Computed values

When the cerium oxide CeO (Fm-3m) is calculated with DFT-r2SCAN, the E_f is -3.1 eV per atom.
We ran r2SCAN+SOC on a (11-20) slab of intermetallic PtCu2 (P-3m1) (slab thickness = 6.7 Å) and found that its electronic density of states near the Fermi level (within about 0.2 eV) is 0.498 states/eV per atom.